DFT results

intergranular diffusion of Sb along the Σ5 (310)[001] symmetrical tilt boundary in fcc Cu by RPBE (remark: the same calculation in r2SCAN missed its lab check) => energy of the substitutional Sb above the most stable state of Sb there 0.00 eV, energy of the pair of substitutional Sb and a vacancy on Cu sites above the most stable state of Sb there 0.23 eV, energy of the Sb interstitial or interstitialcy above the most stable state of Sb there 0.25 eV